First-principles data

Crystal; Symmetry; Case; Theory; Remark; Cell volume per atom [A^3/atom]
Mg2Co2Ga3; C2/m; -1% biaxial strain in the (001) plane; DFT-PBEsol; -; 15.1
C16H8Br2P2O2; P21/c, monoclinic; -; r²SCAN+D3(BJ); doubtful: the cells may differ in a second way, such as a distortion that only some of them made, so their differences needn't come from the stated change; 11.7
AlAg2NaF6; Fm-3m, cubic; P = 6 GPa; PET-OMat-S (machine-learned potential); -; 12.1
In6N3PAs2; P3m1; P3m1 order with 0% unlike pairs; DFT-r2SCAN; -; 21.0